First-principles data

amorphous In-Zn-O with In:Zn = 1:2, O atom (neighbours Zn at 2.00 Å (which has 4 O), Zn at 2.07 Å (4 O), In at 2.13 Å (3 O), In at 2.22 Å (5 O); 5.96 Å from the defect) at an O vacancy holding one H (charge 0; as H on metal; the missing O was bonded to 4 Zn; nearest metals Zn at 1.7 Å, Zn at 1.8 Å, Zn at 2.3 Å, Zn at 3.2 Å and Zn at 3.4 Å) by r2SCAN (remark: not checked against measurements; a learned potential made the glass; this form is never the stable one in HSE06) -> ¹⁷O a_iso -47.3 MHz, smallest-magnitude principal value of the ¹⁷O hyperfine tensor -35.1 MHz, oxygen-17 principal hyperfine parameter A of intermediate magnitude -35.6 MHz, ¹⁷O hyperfine coupling Azz (largest-magnitude principal value) -71.1 MHz
Cu (Fm-3m), F_Cu + H_i defect complex, 108-site supercell by r2SCAN -> d(F–H) in the lowest-energy structure found 2.40 Å
gaseous GeFI, name: fluoroiodogermylene by PBE0-D3(BJ)//ωB97X-D3(BJ) (remark: not checked against measurements; probably a little low, as the bonds to iodine come out too short) -> vertical electron affinity (VEA) 1.21 eV, first VDE of the corresponding monoanion 1.58 eV
Ta_W substitutional defect in amorphous W2N, mean over sites by PBEsol on r²SCAN geometries (remark: not checked against measurements; a learned potential made the glass) -> E_sub with μ_Ta and μ_W set to the bulk elements -0.58 eV
α-cristobalite SiO2(101) with 4.9 single silanols per nm², reaction O-SiMe2(NMe2)* + H2O + H2O → O-SiMe2(OH)* + HNMe2 + H2O (co-reactant's ligand exchange; following O-H* + SiMe2(NMe2)2 → O-SiMe2(NMe2)* + HNMe2; the grafted Si is bonded to one O of the surface), 1.63 nm² cell by ωB97M-V//r²SCAN+rVV10 (remark: not checked against measurements) -> E_ads of both co-adsorbed molecules before reaction (negative if bound) -0.72 eV, reaction energy after desorption of the gaseous product, relative to the separated reactants -0.27 eV, reaction energy at the most stable site found, from separated reactants to separated products -0.47 eV, ΔE_rxn from the separated reactants to the adsorbed products, prior to desorption -1.18 eV, energy required to desorb both gaseous products 0.91 eV
4H-SiC (P63mc), P on C's site next to a vacancy of C, 4H polytype, charge 0, spin 1/2, on the hexagonal site of C and the quasi-cubic site of C, about Cs symmetry, nucleus: Si with 4 C at 1.88 to 1.90 Å, 3.11 Å from the atom with the most spin, mean of 2 alike by r²SCAN on HSE06 geometries (remark: this charge is never the stable one) -> integrated spin magnetization in the atom's Voronoi volume 0.014 electrons
AuAl2 (Fm-3m), Al vacancy by RPBE (remark: the same calculation in r2SCAN missed its lab check on diffusion in compounds) -> effective energy of formation of the defect at 300 °C, stoichiometric crystal 1.20 eV
In-Ga-Zn oxide (amorphous, 1:1:2 metal atomic ratio), O atom (bonded to 2 In and 2 Zn; 2.57 Å from the defect) at an O vacancy (charge 0; the missing O was bonded to 1 In and 3 Zn; nearest metals In at 1.6 Å, Zn at 1.8 Å, Zn at 2.3 Å, Zn at 2.4 Å and Ga at 3.6 Å) by r2SCAN (remark: not checked against measurements; a learned potential made the glass; with the core hole its sign may differ) -> initial-state O 1s core-level binding energy shift relative to the O average in the defect-free film -0.10 eV, initial-state oxygen 1s core-electron binding energy minus that of the same atom without the defect 0.09 eV
the gas-phase insertion WCl5 + SiH2 → W(SiH2Cl)Cl4 by PW6B95-D3(BJ)//ωB97X-D3(BJ) (remark: the same calculation in ωB97M-V missed its lab check on transition metals' reaction enthalpies; strong spin-orbit coupling is left out; the bond is only partly broken in the product) -> enthalpy of reaction at 298 K -259.4 kJ/mol
isolated Mg⁰–Mo⁰ atom pair, lowest electronic state found, relative to the separate atoms by scalar-relativistic MP2 (remark: not checked against measurements) -> interaction potential at an internuclear distance of 2.4 Å 0.196 eV, interaction potential at an internuclear distance of 2.6 Å -0.179 eV, interaction potential at an internuclear distance of 2.8 Å -0.314 eV
an SnS-type monolayer of SnS, at -4% biaxial strain, in a form with the cell's two metals shifted opposite ways, on the polar form's lattice by r2SCAN (remark: not checked against measurements) -> energy relative to the polar phase 62.16 meV per 4-atom cell
Si2N2O (Cmc21), P on Si's site, charge 0, spin 1/2, about C1 symmetry, nucleus: N with 1 P at 1.70 Å and 2 Si at 1.73 to 1.75 Å, 1.7 Å from the atom with the most spin by HSE06 (remark: this charge is never the stable one) -> a_iso(¹⁴N) 24.5 MHz, ¹⁴N anisotropic hyperfine constant b (A∥ = a + 2b) 1.96 MHz, ¹⁴N NQCC -3.02 MHz, electric field gradient asymmetry parameter 0.68, integrated spin magnetization in the atom's Voronoi volume 0.046 electrons, atomic s spin population ρs (PAW sphere) 0.008 electrons
bixbyite In2O3 (Ia-3), Ga on In's site, charge +1, spin 1/2, on the In site with 6 O at a mean 2.18 Å, about C1 symmetry, nucleus: Ga with 6 O at 1.97 to 2.13 Å, part of the defect, 2.13 Å from the atom with the most spin by r²SCAN on HSE06 geometries -> ⁶⁹Ga quadrupole coupling constant 13.0 MHz, integrated spin magnetization in the atom's Voronoi volume -0.007 electrons
InGaZnO4 (P2/m), S on O's site, Ga and Zn ordered in rows, charge +3, spin 1/2, on the O site with 3 In and 1 Zn at a mean 2.12 Å, about C1 symmetry, nucleus: Ga with 5 O at 1.86 to 2.15 Å, 4.13 Å from the atom with the most spin by HSE06 (remark: this charge is never the stable one; the isotropic part lacks core polarization) -> ⁶⁹Ga A-tensor eigenvalue of least magnitude -4.14 MHz, ⁶⁹Ga principal hyperfine coupling constant (second largest in magnitude) -4.23 MHz, principal value of A(⁶⁹Ga) with the greatest magnitude -4.84 MHz
OH-terminated m-ZrO2(-111) (4.5 bridging OH nm⁻²), O atom (bonded to H and C, and to Zr of the surface; donating an H bond to O) of intact adsorbed HCOOH, coverage 0.75 per nm² by HSE06 ΔSCF on r²SCAN+rVV10 geometries (remark: not checked against measurements; at best metastable, as a reacted form is lower; a bond of the surface opens) -> O 1s core-level shift with respect to the O atom bound to H and C in gaseous HCOOH -3.43 eV
a Si vacancy with added 2 H near the interface of SiO2 on Si(001) (model 3), 3.4 Å into the Si from interface 1 by HSE06 (remark: one site in one model; this method missed its lab check) -> isotropic HFCC (29Si) of the atom with the largest spin population, charge state -1 -556.3 MHz
gas-phase reaction LaCl2(SMe) → LaCl2 + SMe by a collision-limit estimate on ωB97M(2)//PBE0-D3(BJ) (remark: not checked against measurements) -> log10(k∞,max/s⁻¹) at 200 °C -22.2, log10(k∞,max/s⁻¹) at 300 °C -15.1, log10(k∞,max/s⁻¹) at 400 °C -10.2
near-interfacial V_O defect with one Cl atom added, a-Al2O3 on a-InGa3Zn2O8, 0.7 Å into the amorphous Al2O3 from interface 1 by HISS (remark: one site in one model; a lower structure may be missing; not checked against measurements) -> Cl binding energy with EF at the valence band edge of a-InGa3Zn2O8 (free-atom reference, positive = bound) -0.91 eV, energy required to remove the Cl atom to a free atom, with the Fermi level at midgap of amorphous InGa3Zn2O8 0.99 eV, binding energy Eb referenced to an isolated Cl atom, positive for a bound state, for the Fermi level at the conduction band minimum of amorphous InGa3Zn2O8 2.90 eV
bare TiN(100), reaction MoOCl4 → MoOCl3* + Cl* at a full inhibitor layer of pyridine (bound by pyridine → C5H4N* + ½ H2; 4.5 per nm²), less one molecule per cell,, 1.78 nm² cell, gas at 10 Pa by transition-state theory on optB88-vdW//r²SCAN+rVV10 (remark: not checked against measurements; no saddle was found; the product can fall back, so it assumes a further step that takes 1 s; the products lie above the transition state; with estimated vibrations) -> common logarithm of the net per-site reaction rate in s⁻¹ at 250 °C, competition from other reactions ignored -3.5, common logarithm of the net per-site reaction rate in s⁻¹ at 400 °C, competition from other reactions ignored -2.7, common logarithm of the net per-site reaction rate in s⁻¹ at 550 °C, competition from other reactions ignored -2.2
amorphous organosilicate dielectric (SiCOH) averaging 0.67 methyl groups per silicon atom (simulated as Si27C18O45H54), reaction Si-O + H2S → Si-SH + H-O of one molecule with one Si-O bond, at one 1.63 Å bond picked for a low transition state, with the attacked Si bonded to 4 O, and the leaving O to 2 Si at an angle of 126° to the bond, at the transition state by r²SCAN+rVV10 (remark: the glass is a bond-switching model) -> imaginary vibrational frequency with the remaining glass atoms frozen 278 1/cm, Si···O separation of the attacked centre and the leaving atom 1.84 Å, separation between the Si under attack and the incoming molecule's S 2.59 Å, S(molecule)–H(transferred) distance 1.71 Å, d(O_leaving–H_transferred) 1.13 Å
gaseous Rh(OMe), name: methoxorhodium by r²SCAN-D4//ωB97X-D3(BJ) (remark: the singlet is spin-contaminated, so the true gap may differ much) -> electronic energy difference (singlet minus triplet) 0.27 eV
Mo(CH3C(CH2)(CH3)N)((CH3)3CN) adsorbed on Mo/N-terminated β-Mo2N(001) by rev-vdW-DF2 (remark: the program warned about an electronic state) -> net Bader charge of the adsorbate -1.19 e, work function change upon adsorption at one adsorbate per 1.62 nm² -0.44 eV, highest adsorbate normal-mode frequency (harmonic approximation) 3019 1/cm
β-Ga2O3 (C2/m), vacancy of O next to a vacancy of O, on the O site with 3 Ga neighbours at a mean 1.91 Å and the O site with 3 Ga neighbours at a mean 1.87 Å, net spin 1 μB at charge +3 and 0 μB at charge +2, in a metastable form at charge +3 by HISS (remark: one charge is never the lowest (negative U); the pair isn't bound at some charges; the host also self-traps holes; such values missed their lab check) -> Franck-Condon photoionization energy for hole release from charge +3 3.22 eV
Cl-covered Si(001)-2×1, reaction GeH4(g) + Cl* → H* + GeH3Cl(g) (exchange with a surface group; the two bonds swap partners) at a surface Ge atom next to Ge, 2.36 nm² cell by r²SCAN+rVV10 (remark: not checked against measurements) -> binding energy before reaction (negative if bound) -0.14 eV, reaction energy after desorption of the gaseous product, relative to the separated reactants 0.01 eV, ΔE_rxn from the separated reactants to the adsorbed products, prior to desorption 0.05 eV, desorption energy of the gaseous product -0.04 eV
anatase polymorph of TiO2 with 2 Al and 2 Sb incorporated substitutionally at Ti sites for every 8 formula units, lowest arrangement found, stress-free, space group C2/m by DD-PBE0 on r²SCAN+rVV10 geometries (remark: not checked against measurements) -> calculated energy band gap 4.04 eV
bulk solid phase of NiCl2 (R-3m), etch reaction NiCl2(s) + 2 SMe2(g) → NiCl2(SMe2)2(g) by rev-vdW-DF2//r²SCAN+rVV10 (remark: only r2SCAN+rVV10 has a lab check's verdict; another spin state is close in energy) -> net reaction energy per atom removed 0.02 eV
Mo(CH3C(O)CC(CH3)O)(acac)2 adsorbed on Mo(110), acac: acetylacetonate by rev-vdW-DF2 (remark: some starts fell apart, so it may be short-lived) -> nearest-neighbour distance from adsorbate Mo to surface Mo 2.48 Å, minimum adsorbate–surface C–Mo distance 2.25 Å, minimum adsorbate–surface O–Mo distance 2.07 Å, minimum adsorbate–surface H–Mo distance 2.09 Å, longest C-C bond length in the adsorbate 1.54 Å, maximum Mo-O bond length within the adsorbate 2.53 Å
gas-phase reaction BCl2(NEtMe) → BCl2(NHMe) + C2H4 by r²SCAN-D4//PBE0-D3(BJ) (remark: not checked against measurements) -> single-step enthalpy barrier at 298 K 318.2 kJ/mol
sublimation 1/2 Al2(C7H10F6NO2)2(Me)4(s) → AlC9F6H16NO2(g) (C7H10F6NO2 has SMILES COCCNCC([O-])(C(F)(F)F)C(F)(F)F), molecular crystal, space group P21/c, 2 formula units per primitive cell, hypothetical packing copied from the In analogue by r²SCAN-D4//rev-vdW-DF2 (remark: the same calculation in rev-vdW-DF2 missed its lab check on differences between like compounds) -> static energy of sublimation ΔE_sub, phonons and molecular vibrations excluded 101.9 kJ/mol, subl. enthalpy (298 K) 94.9 kJ/mol
the aqueous reaction HF + SiH3Br → HBr + SiH3F, undissociated molecules at 1 mol/L in pure water, no explicit solvent by r²SCAN-D4/SMD//B3LYP-D4 (remark: checked against only a few measurements; the continuum hydrates HF too weakly) -> ΔG of reaction (25 °C) -28.6 kJ/mol
zinc blende GaAs, chlorine-for-arsenic substitution, charge +1, spin 1/2, about C3v symmetry, nucleus: As with 4 Ga at 2.45 to 2.46 Å, 8.39 Å from the atom with the most spin, mean of 6 alike by HSE06 (remark: this charge is never the stable one; the isotropic part lacks core polarization; in a test radical the isotropic part was over 25% off the all-electron value) -> ⁷⁵As isotropic hyperfine coupling constant a_iso 5.97 MHz, axial hyperfine interaction parameter b for ⁷⁵As (where A∥ = a + 2b) 0.25 MHz
calcium-doped HfO2, monoclinic P21/c polymorph, 6.25% cation-site substitution, 3.12% of O sites vacant as compensation, clamped to the polar phase's (001) plane at -2% biaxial strain, in its own lowest orientation, one quasi-random Hf30Ca2O62 cell by LDA (remark: not checked against measurements) -> shortest pseudocubic lattice parameter 4.881 Å, intermediate axis length of the pseudocubic unit cell 5.086 Å, largest of the three pseudocubic cell lengths 5.326 Å